First-principles data

When Li5AgH4At2 (space group C222) is calculated with DFT-r2SCAN, the hole mass (harmonic mean over directions) is 0.473 m_e.

We ran DFT-r2SCAN on Hg3MgSSe3 (space group Pm) (remark: doubtful: the gap is so narrow that the bands may be inverted) and found that its hole mass (harmonic mean over directions) is 0.079 m_e.

We ran DFT-r2SCAN on Ga4AlSb5 (space group Imm2) and found that its hole mass (harmonic mean over directions) is 0.090 m_e.

We ran TASK on Al3As2Sb (space group P63mc) and found that its hole mass (harmonic mean over directions) is 0.325 m_e.

When CdAl4P4Se (space group R3m) is calculated with r2SCAN+D4, the hole mass (harmonic mean over directions) is 0.475 m_e.

We ran r2SCAN+D3(BJ) on P2SSe2 (space group C2/m) and found that its hole mass (harmonic mean over directions) is 0.289 m_e.

When Y2SnMoO8 (space group I-4) is calculated with DFT-PBEsol (remark: doubtful), the hole mass (harmonic mean over directions) is 2.504 m_e.

We ran DFT-r2SCAN on CsBaCl3 (space group P4/mbm) (remark: doubtful) and found that its hole mass (harmonic mean over directions) is 2.442 m_e.

When Pb3CdSe2Te2 (space group R3m) is calculated with DFT (LDA), the hole mass (harmonic mean over directions) is 0.402 m_e.

When PoGa2Te4 (space group I4/m) is calculated with DFT-r2SCAN (remark: doubtful), the hole mass (harmonic mean over directions) is 1.053 m_e.

We ran DFT (LDA) on Zn4AlGa3O10 (space group Fmm2) and found that its hole mass (harmonic mean over directions) is 2.772 m_e.

When RbCuZnSe2 (space group Cmme) is calculated with DFT-PBEsol (remark: doubtful), the hole mass (harmonic mean over directions) is 1.020 m_e.